{"compound": "triclinic tin sulfide SnS", "space_group": "No. 2", "method": "r²SCAN+rVV10", "electron mass within layers [m_e]": 0.75, "electron density of states mass [m_e]": 0.37, "effective density of conduction states at 300 K [per cm³]": 5.7e+18, "distance to the next conduction band [eV]": 1.61, "hole mass [m_e]": 0.30, "hole mass within layers [m_e]": 0.23, "observed": "SnS (orthorhombic, Pnma): hole mass 0.95 m_e (density-of-states)"}
{"compound": "triclinic C20H16Cl2N2O4Zn2", "space_group": "No. 2", "method": "r²SCAN+rVV10", "electron mass within layers [m_e]": 3.9, "electron density of states mass [m_e]": 7.5, "effective density of conduction states at 300 K [per cm³]": 5.1e+20, "distance to the next conduction band [eV]": 0.49, "hole mass [m_e]": 16, "hole mass within layers [m_e]": 17}
{"compound": "monoclinic yttrium bismuth chloride YBiCl6", "space_group": "No. 5", "method": "r²SCAN+rVV10", "electron mass within layers [m_e]": 5.1, "electron density of states mass [m_e]": 7.0, "effective density of conduction states at 300 K [per cm³]": 4.7e+20, "distance to the next conduction band [eV]": 0.15, "hole mass [m_e]": 3.4, "hole mass within layers [m_e]": 3.7}
{"compound": "triclinic Re2Sb4O13", "space_group": "No. 2", "method": "r²SCAN+rVV10", "electron mass within layers [m_e]": 3.1, "electron density of states mass [m_e]": 5.3, "effective density of conduction states at 300 K [per cm³]": 3.1e+20, "distance to the next conduction band [eV]": 0.01, "hole mass [m_e]": 2.5, "hole mass within layers [m_e]": 4.0}
{"compound": "YB12H12", "space_group": "C2/c", "method": "r²SCAN", "electron mass within layers [m_e]": 1.0, "electron density of states mass [m_e]": 3.8, "effective density of conduction states at 300 K [per cm³]": 1.8e+20, "distance to the next conduction band of its spin [eV]": 0.04, "hole mass [m_e]": 6.6, "hole mass within layers [m_e]": 4.5}
{"compound": "orthorhombic bismuth telluride Bi2Te3", "space_group": "No. 62", "method": "r²SCAN+rVV10", "electron mass within layers [m_e]": 0.29, "electron density of states mass [m_e]": 0.74, "effective density of conduction states at 300 K [per cm³]": 1.6e+19, "distance to the next conduction band [eV]": 0.00, "hole mass [m_e]": 0.78, "hole mass within layers [m_e]": 0.71, "observed": "Bi2Te3 (R-3m): hole mass 0.2 m_e (300 K)"}
{"compound": "monoclinic Sb2OF8", "space_group": "No. 12", "method": "r²SCAN+rVV10", "electron mass within layers [m_e]": 0.58, "electron density of states mass [m_e]": 0.76, "effective density of conduction states at 300 K [per cm³]": 1.7e+19, "distance to the next conduction band [eV]": 2.62, "hole mass [m_e]": 3.8, "hole mass within layers [m_e]": 2.5}
{"compound": "C12H8Cl2O9Pb2S2", "space_group": "P-1", "method": "r²SCAN+rVV10", "electron mass within layers [m_e]": 7.2, "electron density of states mass [m_e]": 5.7, "effective density of conduction states at 300 K [per cm³]": 3.4e+20, "distance to the next conduction band [eV]": 0.00, "hole mass [m_e]": 4.2, "hole mass within layers [m_e]": 7.2}
{"compound": "monoclinic C3H6CdO6", "space_group": "No. 15", "method": "r²SCAN+rVV10", "electron mass within layers [m_e]": 2.0, "electron density of states mass [m_e]": 2.2, "effective density of conduction states at 300 K [per cm³]": 8.3e+19, "distance to the next conduction band [eV]": 0.00, "hole mass [m_e]": 3.3, "hole mass within layers [m_e]": 2.2}
{"compound": "orthorhombic Mo2SBr2", "space_group": "No. 63", "method": "r²SCAN+rVV10", "electron mass within layers [m_e]": 0.94, "electron density of states mass [m_e]": 2.6, "effective density of conduction states at 300 K [per cm³]": 1e+20, "distance to the next conduction band [eV]": 0.10, "hole mass [m_e]": 0.67, "hole mass within layers [m_e]": 0.45}
{"compound": "monoclinic sodium lanthanum iodide NaLaI4", "space_group": "No. 10", "method": "r²SCAN+rVV10", "electron mass within layers [m_e]": 1.7, "electron density of states mass [m_e]": 3.5, "effective density of conduction states at 300 K [per cm³]": 1.6e+20, "distance to the next conduction band [eV]": 0.33, "hole mass [m_e]": 1.3, "hole mass within layers [m_e]": 2.6}
{"compound": "monoclinic PdPoBr2", "space_group": "No. 11", "method": "r²SCAN+rVV10", "electron mass within layers [m_e]": 0.51, "electron density of states mass [m_e]": 1.3, "effective density of conduction states at 300 K [per cm³]": 3.6e+19, "distance to the next conduction band [eV]": 0.00, "hole mass [m_e]": 0.58, "hole mass within layers [m_e]": 0.55}
{"compound": "monoclinic ThI3Cl", "space_group": "No. 12", "method": "r²SCAN+rVV10", "electron mass within layers [m_e]": 7.5, "electron density of states mass [m_e]": 8.8, "effective density of conduction states at 300 K [per cm³]": 6.5e+20, "distance to the next conduction band [eV]": 0.01, "hole mass [m_e]": 1.3, "hole mass within layers [m_e]": 1.1}
{"compound": "monoclinic NaAs2S3", "space_group": "No. 8", "method": "r²SCAN+rVV10", "electron mass within layers [m_e]": 5.0, "electron density of states mass [m_e]": 2.7, "effective density of conduction states at 300 K [per cm³]": 1.1e+20, "distance to the next conduction band [eV]": 0.38, "hole mass [m_e]": 1.6, "hole mass within layers [m_e]": 2.0}
{"compound": "monoclinic manganese vanadium chloride Mn2VCl6", "space_group": "No. 12", "method": "r²SCAN+U+rVV10", "electron mass within layers [m_e]": 1.5, "electron density of states mass [m_e]": 4.9, "effective density of conduction states at 300 K [per cm³]": 2.8e+20, "distance to the next conduction band of its spin [eV]": 0.21, "hole mass [m_e]": 9.1, "hole mass within layers [m_e]": 6.1}
{"compound": "orthorhombic AlSbSe3", "space_group": "No. 36", "method": "r²SCAN+rVV10", "electron mass within layers [m_e]": 1.3, "electron density of states mass [m_e]": 1.4, "effective density of conduction states at 300 K [per cm³]": 4e+19, "distance to the next conduction band [eV]": 0.19, "hole mass [m_e]": 1.0, "hole mass within layers [m_e]": 0.72}
{"compound": "orthorhombic Ba(NH3)2(BH4)2", "space_group": "No. 30", "method": "r²SCAN+rVV10", "electron mass within layers [m_e]": 0.64, "electron density of states mass [m_e]": 0.63, "effective density of conduction states at 300 K [per cm³]": 1.3e+19, "distance to the next conduction band [eV]": 0.37, "hole mass [m_e]": 2.4, "hole mass within layers [m_e]": 3.3}
{"compound": "monoclinic ScIBr2", "space_group": "No. 12", "method": "r²SCAN+rVV10", "electron mass within layers [m_e]": 1.7, "electron density of states mass [m_e]": 1.9, "effective density of conduction states at 300 K [per cm³]": 6.6e+19, "distance to the next conduction band [eV]": 0.04, "hole mass [m_e]": 1.4, "hole mass within layers [m_e]": 1.4}
{"compound": "triclinic InGeTaS5", "space_group": "No. 2", "method": "r²SCAN", "electron mass within layers [m_e]": 0.37, "electron density of states mass [m_e]": 0.76, "effective density of conduction states at 300 K [per cm³]": 1.7e+19, "distance to the next conduction band [eV]": 0.83, "hole mass [m_e]": 1.3, "hole mass within layers [m_e]": 1.3}
{"compound": "TaOSe", "space_group": "P21/c", "method": "r²SCAN+rVV10", "electron mass within layers [m_e]": 0.35, "electron density of states mass [m_e]": 0.52, "effective density of conduction states at 300 K [per cm³]": 9.3e+18, "distance to the next conduction band [eV]": 1.32, "hole mass [m_e]": 1.3, "hole mass within layers [m_e]": 1.0}
{"compound": "triclinic C3H14FGe2InN2O7", "space_group": "No. 2", "method": "r²SCAN+rVV10", "electron mass within layers [m_e]": 0.54, "electron density of states mass [m_e]": 0.73, "effective density of conduction states at 300 K [per cm³]": 1.6e+19, "distance to the next conduction band [eV]": 1.74, "hole mass [m_e]": 20, "hole mass within layers [m_e]": 23}
{"compound": "monoclinic cadmium bromide CdBr", "space_group": "No. 12", "method": "r²SCAN+rVV10", "electron mass within layers [m_e]": 0.47, "electron density of states mass [m_e]": 0.88, "effective density of conduction states at 300 K [per cm³]": 2.1e+19, "distance to the next conduction band [eV]": 2.13, "hole mass [m_e]": 1.9, "hole mass within layers [m_e]": 1.5}
{"compound": "monoclinic PdH2S4O14", "space_group": "No. 14", "method": "r²SCAN+rVV10", "electron mass within layers [m_e]": 36, "electron density of states mass [m_e]": 16, "effective density of conduction states at 300 K [per cm³]": 1.6e+21, "distance to the next conduction band of its spin [eV]": 0.00, "distance to the conduction bottom of the other spin [eV]": 3.15, "hole mass [m_e]": 4.0}
{"compound": "triclinic C12H12BN8O4PbRe", "space_group": "No. 2", "method": "r²SCAN+rVV10", "electron mass within layers [m_e]": 34, "electron density of states mass [m_e]": 14, "effective density of conduction states at 300 K [per cm³]": 1.3e+21, "distance to the next conduction band [eV]": 0.00, "hole mass [m_e]": 6.4, "hole mass within layers [m_e]": 4.9}